Calculated properties

LDA predicts that Rb₂TeCl₄Br₂ (I4/mmm, #139) (remark: doubtful: it includes the strain energy of another functional's geometry) has a formation energy of -1.52 eV/atom.
r2SCAN predicts that FeIr₄Mg₃ (P4/mmm, #123) has a formation energy of -0.29 eV/atom.